Calculated properties

La1 O4 Sr1 (Cm, #8), +2.25% biaxial strain in (100), no Poisson relaxation by HSE06 => density of electronic states g(E) within roughly 0.2 eV on either side of the Fermi level 0.425 states/eV per atom
2H-TaS$_{2}$, uniaxial strain ∥ [11-20]: +1.5% by LDA => density of electronic states g(E) within roughly 0.2 eV on either side of the Fermi level 0.782 states/eV per atom, strain-induced change in total energy 2.255 meV per atom, uniaxial normal stress (compression negative) 2.698 GPa
Ga3NPSb (P3m1) by TPSS => density of electronic states g(E) within roughly 0.2 eV on either side of the Fermi level 0.165 states/eV per atom
Hf2 N2 Ti1 (R-3m, #166), using the Hf$_{2}$ZrN$_{2}$ cell parameters by WC => density of electronic states g(E) within roughly 0.2 eV on either side of the Fermi level 0.530 states/eV per atom